First-principles data

Compound	Space group	Method	Result
orthorhombic ordered In0.8Ga0.2N	Cmc21	r²SCAN+rVV10 with the gap of HSE06, with independent particles	thin-film extinction coefficient (k) at λ = 193 nm 1.24; n_film(193 nm) 2.28
Ta8InSn	R-3m	r²SCAN, with independent particles	thin-film extinction coefficient (k) at λ = 193 nm 2.71; n_film(193 nm) 1.55; thickness giving an optical density (OD) of 3 at a wavelength of 193 nm 40 nm
monoclinic Ba2CuReN4 (barium copper rhenium nitride)	P21/m	r²SCAN with the gap of HSE06, with independent particles	thin-film extinction coefficient (k) at λ = 193 nm 1.31; n_film(193 nm) 2.04
monoclinic CaCuGe3 (calcium copper germanide)	P2/m	r²SCAN, with independent particles	thin-film extinction coefficient (k) at λ = 193 nm 2.14; n_film(193 nm) 1.23; thickness giving an optical density (OD) of 3 at a wavelength of 193 nm 52 nm
monoclinic Ba3Ge2N6Na4	C2/m	r²SCAN with the gap of HSE06, with independent particles	thin-film extinction coefficient (k) at λ = 193 nm 1.23; n_film(193 nm) 2.17
SrZnOSe	P63mc	r²SCAN with the gap of HSE06, with independent particles	thin-film extinction coefficient (k) at λ = 193 nm 1.37; n_film(193 nm) 2.47
rhombohedral PbHfO3 (lead hafnium oxide)	R3c	r²SCAN+rVV10 with the gap of HSE06, with independent particles	thin-film extinction coefficient (k) at λ = 193 nm 1.46; n_film(193 nm) 3.11
W2RhIr	Pmm2	r²SCAN, with independent particles	thin-film extinction coefficient (k) at λ = 193 nm 2.89; n_film(193 nm) 1.45; thickness giving an optical density (OD) of 3 at a wavelength of 193 nm 37 nm